Computed values

orthorhombic Sr$_4$Pd$_8$BiSb$_3$ [Fmm2, No. 42] by vdW-DF-C09 (remark: doubtful: it includes the strain energy of another functional's geometry) -> excess enthalpy over a mechanical mixture of Pmmn SrPd$_2$Bi and Pmmn SrPd$_2$Sb 0.484 meV atom⁻¹